DFT results

Formula, Symmetry, System, Functional, Remark, Result
amorphous In-Zn oxide (In:Zn = 1:2), -, "O atom (bonded to 1 In and 3 Zn; 2.62 Å from the defect) at an O vacancy holding one H (charge +1; as H on metal; the missing O was bonded to 4 Zn; nearest metals Zn at 1.8 Å, Zn at 1.8 Å, Zn at 2.0 Å, Zn at 2.4 Å and Zn at 3.1 Å)", HSE06 on r²SCAN geometries, such values missed their lab check; a learned potential made the glass, quadrupole coupling C_Q of ¹⁷O -3.43 MHz
Ti2AlC, P63/mmc, "(0001) surface, MAX-phase structure, 27.4 Å slab, relaxed in the 1×1 cell, cut between atomic planes 2.28 Å apart, with Ti outermost on one side and Al on the other, on the side cut with Ti outermost, for the outermost Ti atom", DFT (r2SCAN), r2SCAN probably overstates the clean faces' magnetism, outward displacement from the bulk site -0.04 Å; lateral displacement from the bulk site 0.00 Å; Bader charge 1.17 e; shortest Ti-C distance 2.081 Å; atomic magnetic moment 0.50 μB